First-principles data

gaseous BCl2(NH2), name: aminodichloroborane / B2GP-PLYP-D3(BJ)//ωB97X-D3(BJ) (remark: not checked against measurements; the ion is at best metastable) / vertical photodetachment energy of the anion 0.69 eV
Ni at the coincidence interface of Rh(111) with Ti-terminated TiN(111), one solute atom per 1.00 nm², matched at 16:13 surface cells, rotated by 13.9°, TiN strained by -0.4% and -0.4% / RPBE (remark: the same calculation in r2SCAN missed its lab check; an idealized interface, with no sites tried inside the TiN; the conductor would break within itself first) / ΔW_sep per solute atom (Rice-Wang), solute on the Rh fracture surface, negative for embrittlement 0.05 eV